InAl7N8 (Cm), Mn on Al's site, an ordered alloy, on the 4b site with 4 N neighbours at a mean 1.90 Å
functional: HSE06
remark: this method missed its lab check on levels
luminescence band width at room temperature for capture of an electron by the defect with charge 0: 0.64 eV

fcc copper, Ge–vacancy complex (Ge_Cu–V_Cu), in the lowest form on its migration path
functional: RPBE
remark: a rival form or path lies close; the same calculation in PBEsol missed its lab check
relaxation volume ΔV_rel: -0.9 Å³

t-HfO2 (space group P42/nmc) with 12.5% Si placed in adjacent cation planes in turn, the planes perpendicular to b of the polar phase, stress-free, Hf28Si4O64 cell
functional: r²SCAN+rVV10
average QTAIM atomic charge of Si: 3.31 e
average QTAIM atomic charge of Hf: 2.75 e
average QTAIM atomic charge of O: -1.41 e

amorphous mixed oxide of indium, gallium and zinc in the atomic proportions 1:1:2, O atom (neighbours Zn at 1.88 Å (which has 3 O), In at 2.12 Å (5 O), In at 2.19 Å (5 O); 2.44 Å from the defect) at an O vacancy (charge +2; the missing O was bonded to 1 In and 3 Zn; nearest metals In at 2.1 Å, Zn at 2.3 Å, Zn at 2.5 Å, Zn at 2.8 Å and Ga at 3.4 Å)
functional: HSE06 ΔSCF on r²SCAN geometries
remark: not checked against measurements; a learned potential made the glass; without the cell's charged background, about 0.2 eV higher per unit of positive charge
O 1s XPS binding energy shift vs. the mean over O atoms in the defect-free film: -0.18 eV

gas-phase reaction ZrCl4 + HF → ZrFCl3 + HCl
functional: PBE0-D3(BJ)
remark: not checked against measurements; the reactants first form a complex; the barrier from the reactants' complex may be much higher
enthalpy of activation, ΔH‡, at T = 298 K for a single step, with separated reactants as the zero of enthalpy: -2.7 kJ/mol
entropy of the transition state relative to the separated reactants at 298 K and 1 bar, single step: -127 J/(mol K)

molecular O2 trapped interstitially in an amorphous In/Ga/Zn oxide, In:Ga:Zn = 3:2:1, at a site beside a void where it rests at charge 0 as a triplet O2 molecule, with O bonded to no metal, and O bonded to no metal
functional: HSE06 (relaxed in HSE06)
remark: a learned potential made the glass; not checked against measurements, and a related check on crystals missed; one site in one model
(-2/0) transition level below the conduction band: 0.34 eV
(-1/0) acceptor level below the conduction band: 0.65 eV
(-2/-1) double acceptor level below the conduction band: 0.03 eV

Ge (Fd-3m), in shear on (001) along [100], other stresses relaxed
functional: PBEsol
true shear stress τ at γ = 1.4%: 0.82 GPa
true shear stress τ at γ = 3.5%: 2.04 GPa
true shear stress τ at γ = 7%: 4.04 GPa
true shear stress τ at γ = 10.5%: 5.66 GPa
true shear stress τ at γ = 14%: 6.90 GPa
true shear stress τ at γ = 17.5%: 7.89 GPa

beta-trisilicon tetranitride (P6_3/m), Ta interstitial (Ta_i), charge +1, spin 1, about S6 symmetry, nucleus: N with 3 Si at 1.76 to 1.77 Å and 1 Ta at 2.41 Å, 2.41 Å from the atom with the most spin, mean of 6 alike
functional: r²SCAN on HSE06 geometries
¹⁴N quadrupole coupling constant e²qQ/h: -1.29 MHz
spin density integrated over the atom's Voronoi cell: 0.027 electrons

melt-quenched amorphous InGaZnO4 (quench rate 270 K/ps), In atom (with a share of the trapped electrons; neighbours O at 2.22, 2.32 and 2.52 Å; nearest metal Zn at 3.06 Å; 3.89 Å from the defect) at interstitial H (charge -1; as a hydroxyl; nearest metals Zn at 2.4 Å, Ga at 2.4 Å, Ga at 2.8 Å, Ga at 3.4 Å and Ga at 3.6 Å)
functional: HSE06 ΔSCF on r²SCAN geometries
remark: not checked against measurements; a learned potential made the glass; metals trap two of the electrons, and in HSE06 such forms are almost never as stable as charge +1; includes a lasting rearrangement of the glass; without the cell's charged background, about 0.2 eV higher per unit of positive charge
In 3d XPS binding energy shift vs. the mean over In atoms in the defect-free film: -0.23 eV

bcc molybdenum, vacancy-mediated Au diffusion on the Mo sublattice, path: the lowest for long-range travel
functional: PBEsol
remark: this method missed its lab check
pressure derivative of the migration barrier, dE_m/dP: 0.4 Å³
strain derivative of the migration barrier for biaxial strain in the (110) plane (tensile positive), minimum over orientations: -60 meV/%
rate of change of the diffusion barrier with equibiaxial tensile strain in the (110) plane, highest value over orientations: 60 meV/%
minimum strain derivative of the migration barrier over orientations, uniaxial stress along [100] (tensile strain positive): -8 meV/%
maximum strain derivative of the migration barrier over orientations, uniaxial stress along [100] (tensile strain positive): 7 meV/%

amorphous mixed oxide of indium, gallium and zinc in the atomic proportions 2:3:1, In atom (bonded to 6 O; 3.58 Å from the defect) at interstitial H (charge -1; as H on metal; nearest metals In at 1.8 Å, In at 2.1 Å, Ga at 2.9 Å, In at 3.0 Å and Ga at 3.4 Å)
functional: HSE06 on r²SCAN geometries
remark: such values missed their lab check, which had only other elements; a learned potential made the glass; usually not the lowest form at this charge
¹¹⁵In quadrupolar coupling constant C_Q: -299 MHz

dissociation of adsorbed SiCl2I into SiCl2* and I* on Si-terminated CoSi2(111)
functional: harmonic transition-state theory on rev-vdW-DF2
remark: this method missed its lab check on barriers
log10 of the forward rate constant in s⁻¹ at 200 °C: 12.0
log10 of the forward rate constant in s⁻¹ at 300 °C: 12.0
log10 of the forward rate constant in s⁻¹ at 400 °C: 12.1
log10 k_b (s⁻¹ per site, unit coverages) at 300 °C: 8.3

amorphous In2O3 (a-In2O3), In atom (bonded to 4 O at 2.05 to 2.12 Å), defect-free, quenched sample 1
functional: r2SCAN
remark: such values missed their lab check, which had only other elements; a learned potential made the glass
¹¹⁵In quadrupolar coupling constant C_Q: 186 MHz
quadrupolar asymmetry parameter η_Q: 0.66

wurtzite CoO(0001) with 5.7 bridging OH per nm² (a model of native cobalt oxide), (cyclopentadienyl)trimethoxohafnium adsorbed, 1.40 nm² cell, gas at 10 Pa
functional: transition-state theory on optB88-vdW//r²SCAN+rVV10
remark: not checked against measurements; includes a rearrangement of the surface; this method nearly closes the oxide's gap
log₁₀ of the equilibrium fractional surface coverage of the undissociated molecule at 250 °C, reactions excluded: -0.1

zincblende SiGe (F-43m), B–P complex (B_Ge–P_Si), an ordered alloy, charge 0, atom: B with 1 P at 2.07 Å and 3 Si at 2.11 Å, part of the defect
functional: PBEsol ΔSCF on r²SCAN geometries
remark: such values missed their lab check, which had only other elements; one k-point can split like atoms by about 0.3 eV
B 1s XPS chemical shift vs. B on the Ge site (q = -1): 0.84 eV

product complex of the gas-phase ligand exchange Sc(MeCp)3 + AlH3 → ScH(MeCp)2 + AlH2(MeCp), singlet
functional: PW6B95-D3(BJ)//ωB97X-D3(BJ)
remark: not checked against measurements
relative enthalpy ΔH at 298 K (isolated reactants taken as zero): -143.2 kJ/mol

gaseous TaCl5, name: tantalum pentachloride
functional: binary-encounter-Bethe (BEB) theory on Hartree-Fock orbitals with an ωB97M-V threshold
remark: not checked against measurements; Hartree-Fock's electronic state may differ from DFT's
peak value of the total electron ionisation cross-section Q_ion: 18.2 Å²
electron energy E_max at peak ionization cross section: 73 eV

dissociative electron capture by gaseous CFCl3 to give CFCl2 + Cl⁻
functional: CCSD(T)//ωB97X-D3(BJ)
remark: not checked against measurements
0 K thermochemical limit for the reaction: -0.33 eV

the gas-phase dissociation GaH3(OMe2) → GaH3 + Me2O
functional: B2GP-PLYP-D3(BJ)//ωB97X-D3(BJ)
remark: not checked against measurements
BDE(0 K): 0.68 eV

SiCl3F* ⟶ SiCl2F* + Cl* at the Si-terminated (011) facet of IrSi (lattice constants b < a < c)
functional: RPBE//rev-vdW-DF2
remark: the reactant is unbound in this method, so this means little
activation energy from the adsorbed reactant: 1.09 eV

atomic Br adsorbed on amorphous Al2O3 with 7.2 OH per nm², coverage 0.90 per nm²
functional: HSE06-D3//r²SCAN+rVV10
remark: not checked against measurements; one small patch, and a learned potential made the glass; the surface is metastable, as it has a lower form
adsorption energy, negative when adsorption is favourable: -0.87 eV
E_ad referenced to 0.5 Br2: 0.29 eV

one Y atom on free-standing monolayer 1H-WS2 with one W vacancy, where it lands, in a periodic sheet of 80 atoms
functional: r²SCAN+rVV10
E_HOMO vs. vacuum level on the side with the atom: -4.43 eV
E_LUMO − E_vac (atom side): -4.09 eV

amorphous SiO2 on single-layer MoS2, O atom (bonded to 2 Si at 1.63 to 1.64 Å with an angle of 118°; 1.8 Å into the amorphous SiO2 from the interface) in a stack
functional: HSE06 ΔSCF on HSE06+D3(BJ) geometries
remark: atoms' shifts narrowly missed their lab check; one small model of the interface
oxygen 1s binding energy minus its average over the interior of the amorphous SiO2 layer: -0.31 eV

B-doped wurtzite AlN with B on 4.17% of cation sites, stress-free, one quasi-random Al46B2N48 cell, single domain
functional: HSE06
remark: not checked against measurements
elastic stiffness constant C11: 415 GPa
elastic stiffness constant C12: 143 GPa
elastic stiffness constant C13: 112 GPa
elastic stiffness constant C33: 390 GPa
elastic stiffness constant C44: 125 GPa